DFT (LDA) gives Li2Cu3Ni3 in Fmmm a DOS within ~0.4 eV of E_F of 0.837 states/eV per atom.
DFT (LDA) gives tetragonal PdCd₂ in I4/mcm, #140 a DOS within ~0.4 eV of E_F of 0.304 states/eV per atom.
DFT (r2SCAN) predicts that orthorhombic Y₂Ru₄Ge₂AsP in Amm2, #38 has a DOS within ~0.4 eV of E_F of 0.367 states/eV per atom, a highest Γ-point phonon frequency of the simulation cell of 378.9 cm^-1 and an energy of mixing ΔE_mix (reference states: YRu₂GeP and YRu₂GeAs, both in space group I4mm) of 1.560 meV per atom.
hybrid DFT (HSE06) gives W2ZnO4 in Fd-3m (-1.5% biaxial strain in the (111) plane) a DOS within ~0.4 eV of E_F of 0.298 states/eV per atom, an energy difference ΔE with respect to the unstrained lattice of 1.949 meV per atom and a mean in-plane normal stress in the tension-positive convention of -1.845 GPa.
r2SCAN+SOC gives rhombohedral Ge₃ScGaTe₆ in R3m, #160 a DOS within ~0.4 eV of E_F of 0.305 states/eV per atom.
HSEsol gives Ca6AgAuIn4 in I4/mmm a DOS within ~0.4 eV of E_F of 0.429 states/eV per atom.
DFT (PBEsol) gives rhombohedral Ga₇NAs₆ in R3m, #160 (lattice parameters set to Ga₇NP₆ values) a DOS within ~0.4 eV of E_F of 0.053 states/eV per atom.
optPBE-vdW gives orthorhombic ScPtNiZn in F222, #22 a DOS within ~0.4 eV of E_F of 0.472 states/eV per atom.